First-principles data

Q: What does rVV10 give for Tl₃SeCl [C2/m]?
A: The lowest Γ-point phonon frequency excluding acoustic modes (imaginary reported as negative) is 18.50 cm⁻¹.

Q: What does r²SCAN give for GaAsSSe₃ [P1]?
A: The lowest Γ-point phonon frequency excluding acoustic modes (imaginary reported as negative) is 51.37 cm⁻¹, the orientationally averaged electronic relative permittivity ε_r,∞ is 6.606 and the directionally averaged long-wavelength refractive index is 2.570.

Q: What does CHGNet 0.3.0 (machine-learned potential) give for zinc-blende ZnO (under uniaxial strain of -1.6% in the [110] direction)?
A: The lowest Γ-point phonon frequency excluding acoustic modes (imaginary reported as negative) is 333.0 cm⁻¹.

Task: estimate the GGA-PBEsol result for Li₇TaO₆ [R3] ((0001) in-plane biaxial strain of +2.4%).
Answer: lowest Γ-point phonon frequency excluding acoustic modes (imaginary reported as negative) 162.3 cm⁻¹, orientationally averaged electronic relative permittivity ε_r,∞ 3.471, directionally averaged long-wavelength refractive index 1.863 and birefringence (n_e − n_o) 0.019

Task: estimate the GGA-PBEsol result for Cu₆SnWSe₄S₄ [Imm2].
Answer: lowest Γ-point phonon frequency excluding acoustic modes (imaginary reported as negative) 45.85 cm⁻¹

Task: estimate the GGA-PBEsol result for Ti₃W₂Ru [P4/mmm].
Answer: lowest Γ-point phonon frequency excluding acoustic modes (imaginary reported as negative) 82.18 cm⁻¹, ρ_ab (phonon-limited, 300 K) 16.71 μΩ-cm, phonon contribution to the c-axis resistivity at 300 K 30.96 μΩ-cm, electron-phonon mass enhancement parameter λ 0.785 and conduction-electron mean free path at 300 K 3.716 nm

Q: What does PET-OMat-S+D3(BJ) (machine-learned potential) give for TeSe₃O₈ [Ama2] (-3% axial strain along [010] at fixed cross-section)?
A: The lowest Γ-point phonon frequency excluding acoustic modes (imaginary reported as negative) is -53.19 cm⁻¹.

Task: estimate the r²SCAN result for Pt4Zn [I4/m].
Answer: lowest Γ-point phonon frequency excluding acoustic modes (imaginary reported as negative) 87.55 cm⁻¹

Task: estimate the PET-OMat-S (machine-learned potential) result for NiCu₃Mg₂ [P3̄m1] (cell parameters taken from NiCu₃Al₂).
Answer: lowest Γ-point phonon frequency excluding acoustic modes (imaginary reported as negative) 60.36 cm⁻¹

Q: What does HSE give for MgAuCuSn [F-43m] (on the lattice of MgNiCuSn)?
A: The lowest Γ-point phonon frequency excluding acoustic modes (imaginary reported as negative) is 116.3 cm⁻¹.

Q: What does GGA-PBEsol give for Y₂PtCd [Fm3̄m]?
A: The lowest Γ-point phonon frequency excluding acoustic modes (imaginary reported as negative) is 36.64 cm⁻¹.

Q: What does GGA-PBEsol give for LaPdCu4 [Cmmm]?
A: The lowest Γ-point phonon frequency excluding acoustic modes (imaginary reported as negative) is 57.60 cm⁻¹.

Q: What does GGA-PBEsol give for Ti₄Mn [I4/m]?
A: The lowest Γ-point phonon frequency excluding acoustic modes (imaginary reported as negative) is 75.97 cm⁻¹.

Task: estimate the r²SCAN result for ordered In₀.₇₅Ga₀.₂₅P₀.₇₅As₀.₂₅ [Amm2].
Answer: lowest Γ-point phonon frequency excluding acoustic modes (imaginary reported as negative) 54.65 cm⁻¹, mean κ_lat (T = 300 K) 30.26 W/(m·K) and average lattice thermal conductivity of the isotopically pure crystal at 300 K 30.48 W/(m·K)

Q: What does PET-OMat-S (machine-learned potential) give for AgMg₂GaS₄ [I4̄2m]?
A: The lowest Γ-point phonon frequency excluding acoustic modes (imaginary reported as negative) is 56.06 cm⁻¹, the mean κ_lat (T = 300 K) is 3.013 W/(m·K), the κ_L perpendicular to c at 300 K is 3.138 W/(m·K), the c-axis κ_lat at 300 K is 2.763 W/(m·K) and the average lattice thermal conductivity of the isotopically pure crystal at 300 K is 3.044 W/(m·K).

Q: What does rVV10 give for WSeTe [C2/m] ((100) in-plane biaxial strain of -1%)?
A: The lowest Γ-point phonon frequency excluding acoustic modes (imaginary reported as negative) is 96.09 cm⁻¹.